Formula, Space group, System, Theory, Volume [Å3/atom]
triclinic HLi3O5W, "P-1, #2", -, DFT-r2SCAN, 9.1
orthorhombic B4MnNb2SiV5, "Imm2, #44", spin-paired calculation, DFT-r2SCAN, 11.2
trigonal CCr2Mg, "P-3m1, #164", -, DFT-r2SCAN, 13.5
orthorhombic AlBaO4Rh, "Pmmn, #59", -, DFT-r2SCAN, 13.4
monoclinic Cs2I6SnSr, "P21/c, #14", -, r²SCAN+rVV10, 44.6
Sr3TaO5, P-3, -, DFT-r2SCAN, 17.9
Sm4EuNi3C, Pmmn, -, DFT-r2SCAN, 22.6
hexagonal Ba3InSb4Y, "P63/mmc, #194", -, DFT-r2SCAN, 37.5
triclinic Al3La4O18Sr2Ti2W, "P-1, #2", -, DFT-HSE06, 11.5
ZnGa(CN2)N, P3m1, -, r²SCAN+rVV10, 11.6
tetragonal AcNbO4, "I41/a, #88", -, DFT-r2SCAN, 15.3
monoclinic O4Sn2W, "P21/c, #14", -, r²SCAN+rVV10, 15.4